Calculated properties

* the gas-phase addition RuOF4 + H2O → Ru(OH)2F4: PW6B95-D3(BJ)//ωB97X-D3(BJ) (remark: not checked against measurements; spin-contaminated) activation enthalpy at 298 K relative to the separated reactants on the singlet surface 147.8 kJ/mol
* bixbyite indium(III) oxide, In-site Pd, 1 × 10²⁰ cm⁻³ defects in the +1 charge state on S6 indium sites, excluding phonon scattering by free carriers: HSE06 (partly with r²SCAN force constants) + T-matrix and Boltzmann transport (remark: the same calculation in r2SCAN missed its lab check on dopants that give free carriers) κ_lat at 300 K with the defects modeled as pure mass disorder 12.7 W m⁻¹ K⁻¹
* hafnium tin carbide MAX phase: r²SCAN + Boltzmann transport with electron-phonon scattering (remark: this method missed its lab check on Hall coefficients for a constant mean free path) 295 K ordinary Hall coeff. (low field, B along a, − for electrons, + for holes) -1.42 ×10⁻¹⁰ m³/C, weak-field ordinary Hall constant at 295 K for a c-axis field (positive if hole-like) -0.077 ×10⁻¹⁰ m³/C, ordinary Hall coefficient R_0 in the weak-field limit at 295 K, averaged over directions (negative for electron-like carriers) -0.971 ×10⁻¹⁰ m³/C, lattice-scattering-limited Hall mobility at 295 K based on averages over directions 6.4 cm²/Vs
* Σ = 17 (410)[001] symmetrical tilt boundary in CsCl-type RuAl: RPBE (remark: not checked against measurements; a lower structure may exist) GB energy 1.313 J m-2
* the aqueous cleavage of the Si-Si bond of SiH(OSiH3)2-SiH3 (a cluster model of silicon's native oxide) by OH⁻, 3 further explicit waters, etchant at 1 mol/L, associative path: r²SCAN-D4/SMD//B3LYP-D4 (remark: this method missed its lab check; in ωB97M-V/SMD it lies below a neighboring minimum, so is no barrier from that side) ΔG at 25 °C from the separated reactants to the first transition state (Si–O bond formation with hydrogen transfer) 31.1 kJ/mol, free energy of the third activated complex (H transfer) relative to the sum of the individual reactant free energies at 25 °C -24.1 kJ/mol
* a free-standing (001) film of 9 cation layers cut from rutile (P42/mnm) TiO2, bare: one-shot HSE06 on r²SCAN+rVV10 orbitals and geometries (remark: not checked against measurements; these methods wrongly put other TiO2 phases below rutile) relative energy E_rel (bulk P42/mnm rutile = 0) 435.4 meV per cation
* amorphous indium zinc oxide with an atomic In:Zn ratio of 1:1, O atom (of a hydroxyl; neighbours In at 2.15 Å (which has 6 O), In at 2.24 Å (5 O), In at 2.36 Å (6 O); H at 1.065 Å; 1.06 Å from the defect) at interstitial H (charge +1; as a hydroxyl; nearest metals In at 2.6 Å, In at 2.6 Å, In at 2.7 Å, In at 2.8 Å and In at 2.8 Å): HSE06 on r²SCAN geometries (remark: such values missed their lab check; a learned potential made the glass; includes a lasting rearrangement of the glass) C_Q(¹⁷O) 2.03 MHz, quadrupolar asymmetry parameter η_Q 0.65
* diamond cubic Si (space group Fd-3m), C on Si's site next to interstitial H, charge -1, C3v symmetry, local vibrational mode: the 2nd highest of 4, a bend or wag of H across its bond to C, 2-fold degenerate: r2SCAN harmonic isotopic shift Δν relative to ¹²C on ¹³C labeling of the defect's C atom -2.9 1/cm
* wurtzite AlN (space group P63mc), O on N's site next to a vacancy of N, in the lowest form on its migration path: PBEsol (remark: the pair may not be bound; a rival form or path lies close; not checked against measurements) P_min (q = +2, E_F at VBM), lowest principal value of the elastic dipole tensor P_ij (P > 0 for expansion) -7.3 eV, elastic dipole tensor, middle principal component, q = +2, E_F at VBM, positive if the defect expands the lattice -7.0 eV, elastic dipole tensor, max. principal value (q = +2, E_F at VBM, > 0 for expansion) 9.8 eV
* a-WO3 with 4.1 OH/nm² (W native oxide model), reaction O-H* + Ru(tmm)(CO)3 → O-Ru(CO)3(tmm·H)* (Ru(tmm)(CO)3 = tricarbonyl(trimethylenemethane)ruthenium) at a full inhibitor layer of trimethoxy(propyl)silane (bound by Si(nPr)(OMe)3 + H* → SiC5H13O2* + CH4O; 2.0 per nm²), 1.46 nm² supercell: optB88-vdW//r²SCAN+rVV10 (remark: not checked against measurements; a structure isn't fully relaxed; from a constrained structure, not a true saddle; one patch of a glass that a learned potential made; other bonds change too; the true top may be higher) apparent activation energy relative to the separated reactants 0.84 eV, transition-state energy relative to the adsorbed state 1.57 eV, transition-state destabilization by the inhibitor (positive if raised), inhibited minus uninhibited surface at their respective best sites 0.72 eV
* Si-terminated MoSi2(10-11) slab (hexagonal bulk structure) with MoF6 adsorbed: rev-vdW-DF2 (remark: the surface itself rearranges) minimum adsorbate–surface F–Si distance 1.72 angstrom, minimum adsorbate–surface F–Mo distance 2.25 angstrom, longest intra-adsorbate Mo-F bond length 2.23 angstrom
* the gas-phase dissociation WO2Cl2⁺ → WO2Cl + Cl⁺: ωB97M-V//ωB97X-D3(BJ) (remark: not checked against measurements) reaction energy for dissociation at 0 K 6.05 eV